Calculated properties

Q: What does DFT-r2SCAN give for Zr3Cu4Sn4 in Immm?
A: The density is 8.14 g/cm³.

Task: estimate the DFT-r2SCAN result for NH6AsO4 in I-42d.
Answer: density 2.40 g/cm³
Measurements on it find a density of 2.311 g/cm³ (298 K).

Task: estimate the r2SCAN+U result for MnTaNbO6 in P42nm.
Answer: density 6.63 g/cm³

Q: What does r2SCAN+rVV10 give for RbPaCl$_6$ in R$\bar{3}$m?
A: The density is 3.54 g/cm³.